Computed values

| compound | case | functional | remark | vacancy-mediated migration barrier into an adjacent Ta vacancy [eV] |
|---|---|---|---|---|
| Rh on Ta's site in amorphous TaN | mean over sites | RPBE on r2SCAN geometries | not checked against measurements; a learned potential made the glass; sites were chosen for an easy hop of the host's atom | 0.29 |
| B substituting for Ta in amorphous Ta4N5 | sample mean, one value per site | DFT-r2SCAN | not checked against measurements; a learned potential made the glass; some hops don't start from their lowest state; sites were chosen for an easy hop of the host's atom | 0.94 |